Formula & Space group & System & Theory & Remark & Result \\
\hline
overall reaction HfF$_{4}$(g) + 4 SiH$_{2}$Cl$_{2}$(g) = HfSi$_{2}$(s) + 2 SiF$_{2}$(g) + 8 HCl(g) & - & - & optB88-vdW//rev-vdW-DF2 & this method missed its lab check, putting depositions too far uphill & ΔE$_{elec}$ of reaction 9.10 eV; ΔG at 200 °C with each gas at 1 bar 5.85 eV; ΔG at 300 °C with each gas at 1 bar 5.22 eV; ΔG at 400 °C with each gas at 1 bar 4.59 eV \\
copper dialuminide & I4/mcm & randomly distributed substitutional Ru on Cu sites, 2.9 per 100 lattice sites, or 9% of the Cu sites & r2SCAN on PBEsol geometries & - & electronic density of states at the Fermi energy, N(E$_{F}$) 0.32 states/(eV atom) \\